Formula & Space group & Case & Method & Remark & Result \\
\hline
tetragonal ordered AuIn$_{0.5}$Al$_{1.5}$ & P$\bar{4}$m2, no. 115 & neutral gold-on-indium antisite defect, 24 atoms per supercell, pure elements as reference & DFT (PBEsol) & - & formation energy 0.26 eV \\
B1 thorium(IV) carbide & - & substitutional boron on the carbon site, 1/16 substitution & r2SCAN meta-GGA & - & density of states within about 0.4 eV of the Fermi level 0.457 states/eV per atom \\
rhombohedral AgBr$_{3}$ & R$\bar{3}$m, no. 166 & (11$\bar{2}$0) surface plane, 8.4 Å thick film & DFT-LDA & doubtful: it includes the strain energy of another functional's geometry & surface energy 0.14 J/m² \\
CuB2C8N8 (copper(II) tetracyanidoborate) & - & neutral Vac_C (site 1 of 3) in a sheet, calculated in a cell of 19 atoms & HSE06 hybrid DFT & doubtful & electron affinity 4.96 eV \\
orthorhombic GaZnSr & Imm2, no. 44 & (100) surface plane, 9.2 Å thick film & HISS & - & work function 3.37 eV \\
double perovskite MoLa$_{2}$LiO$_{6}$ & - & substitutional sulfur on the oxygen site (site 2 of 3), 1/24 substitution & r²SCAN+rVV10 & - & net spin moment of the cell 4 μB; largest spin moment on one atom 0.546 μB \\
LiZn2GaS4 & I-42m & Al substituting for Zn, 1 in 8 & DFT-LDA & doubtful: it includes the strain energy of another functional's geometry & substitution energy 1.03 eV \\
rhombohedral Sn$_{2}$Pd$_{4}$MgSr & R$\bar{3}$m, no. 166 & (11$\bar{2}$0) surface plane, 4.5 Å thick film & HSE12s & - & calculated band gap 0.00 eV \\